Computed values

DFT (LDA) run on Y₆InGaN₈ (space group C2/m, No. 12) (remark: doubtful) finished: average electron effective mass = 0.31 m0
r²SCAN+D3(BJ) run on silicon(IV) oxide (space group P6₂22, No. 180), uniaxially strained by +1.5% along [11̄00] finished: average electron effective mass = 0.52 m0; vs expt.: SiO2 (amorphous): electron mass = 0.5 m_e (film, tunnelling effective mass, thermally grown thin oxide, Fowler-Nordheim tunnelling)
DFT-PBEsol run on Rh2O3 (space group R-3c), +1.6% biaxial strain in the (0001) plane finished: average electron effective mass = 2.20 m0
DFT-r2SCAN run on RbZn₂BO₃H₂ (space group R32, No. 155), in the unit cell of RbZn₂BO₃F₂ finished: average electron effective mass = 0.67 m0
DFT-r2SCAN run on MgCdGeSiO₆ (space group R3, No. 146), (0001) biaxial strain, ε = +1.5% finished: average electron effective mass = 0.31 m0
r²SCAN+rVV10 run on ordered Hf₀.₇₅Zr₀.₂₅Se₂ (space group P1̄, No. 2) finished: average electron effective mass = 0.49 m0
mBJ run on Sr₂HfSnO₆ (space group C2/m, No. 12), under 8 GPa finished: average electron effective mass = 0.53 m0
PBE+D3(BJ) run on WMo3S6Se2 (space group P-6m2), +2.25% uniaxial strain along [11-20], other dimensions held finished: average electron effective mass = 0.64 m0
r²SCAN+D3(BJ) run on H₄ScNF₄ (space group I4/mcm, No. 140) finished: average electron effective mass = 0.59 m0
DFT-PBEsol run on CsRbSCl₆ (space group P4₂/mmc, No. 131) finished: average electron effective mass = 0.59 m0
GLLB-SC run on ordered Ge₀.₇₅Si₀.₂₅O₂ (space group P2, No. 3), (001) biaxial strain, ε = +0.5% finished: average electron effective mass = 0.31 m0
DFT-PBE run on YScIn2N4 (space group P-1) finished: average electron effective mass = 0.13 m0